Simulation summary

Zr2TiS3Se3 in Cm, 2D form, 1 layer; PET-OMat-S+D3(BJ) (machine-learned potential); ΔEf -1.30 eV/atom
CdHgSnSiP4 in Ama2; PET-MAD-S 1.6 (machine-learned potential); ΔEf -0.11 eV/atom
K2CN2 in C2/m; GGA-PBEsol; ΔEf -0.51 eV/atom
CaYPd4Al2 in P-6m2; SevenNet-0 (machine-learned potential); ΔEf -0.88 eV/atom